Calculated properties

polar orthorhombic ZrO2 (space group 29) with cation-site La at 6.25% and compensating O vacancies on 1.56% of the O sublattice, epitaxially strained to the (001) plane of the polar phase at 0% biaxial strain, in its own lowest-energy orientation, single Zr30La2O63 SQS by r²SCAN+rVV10 → mean net Bader charge of La 2.14 e, mean net Bader charge of Zr 2.68 e, mean net Bader charge of O -1.35 e